Within HSE06+D3, PbBeF₄ (lead tetrafluoroberyllate) [#164] is found to have a formation energy of -2.79 eV per atom.
Within DFT-PBE, LaOsC₂ (lanthanum osmium carbide) [#38] is found to have a formation energy of -0.06 eV per atom.
Na₃SbSe₃ [#221] was studied in r²SCAN+rVV10, where its formation energy equals -0.87 eV per atom.
Within r²SCAN+rVV10, PbTiBr₆ (lead titanium bromide) [#148] is found to have a formation energy of -1.18 eV per atom.